Calculated properties

## Hf2AgZn2 (#127), neutral silver vacancy (V_{Ag}), 30-atom supercell, referenced to the pure elements
DFT (PBEsol) results
energy of formation: 2.38 eV

## NaAgIn2Te4 (#82), neutral sodium vacancy (V_{Na}), 32-atom supercell, referenced to the pure elements
r2SCAN+D4 results
remark: doubtful: it includes the strain energy of another functional's geometry
energy of formation: 2.72 eV

## HfCuZn (P-6m2), neutral Zn-on-Cu antisite, 36-atom cell, from the pure elements
HSE06 hybrid DFT results
remark: doubtful: it includes the strain energy of another functional's geometry
energy of formation: -0.19 eV

## Cs2AgAs (Cmcm), neutral As vacancy, 32-atom cell, from the pure elements
SevenNet-0 (machine-learned potential) results
energy of formation: 1.95 eV

## Sr2Pd4CuGe3 (P-4m2), neutral Pd vacancy (site 2 of 3), 30-atom cell, from the pure elements
r2SCAN+SOC results
remark: doubtful: it includes the strain energy of another functional's geometry
energy of formation: 1.57 eV

## W3Mo5 (#99), neutral interstitial hydrogen atom (H_{i}), W-rich case, periodic cell with 32 atoms
r2SCAN meta-GGA results
energy of formation: 0.66 eV

## BaAgSi (#71), neutral silicon antisite on the silver site (Si_{Ag}), 24-atom supercell, referenced to the pure elements
r2SCAN+SOC results
remark: doubtful: it includes the strain energy of another functional's geometry
energy of formation: -0.47 eV

## Zr2Se3Te (C2/m), neutral Te vacancy, 36-atom cell, from the pure elements
r2SCAN+rVV10 results
energy of formation: 2.50 eV

## ScCu4Ga3O8 (P2/m), neutral Cu interstitial, 32-atom cell, from the pure elements
r2SCAN+rVV10 results
remark: doubtful: it includes the strain energy of another functional's geometry
energy of formation: 3.49 eV

## Hf2S3Se (Pm), neutral S interstitial, 24-atom cell, from the pure elements
r2SCAN+D3(BJ) results
energy of formation: 1.41 eV

## Ga2Al3PAs4 (#160), neutral arsenic vacancy (V_{As}) (site 4 of 4), 70-atom supercell, referenced to the pure elements
r2SCAN+D3(BJ)-ATM results
energy of formation: 4.29 eV

## Hf4ZrSe6Te4 (#156), neutral native selenium interstitial (Se_{i}), 45-atom supercell, referenced to the pure elements
r2SCAN+D3(BJ) results
energy of formation: 1.46 eV